First-principles data

Sc3Ni3BeSi2 in P-62m, No. 189 by DFT (r2SCAN) -> shear modulus 76 GPa, Young's modulus 192 GPa
NbMnB in P-62m, No. 189 by DFT (r2SCAN) -> shear modulus 196 GPa, Young's modulus 478 GPa
Tc2OsC in P-3m1, No. 164 by DFT (r2SCAN) -> shear modulus 235 GPa, Young's modulus 585 GPa
LuRe2CP in Cmcm by DFT (r2SCAN) -> shear modulus 70 GPa, Young's modulus 190 GPa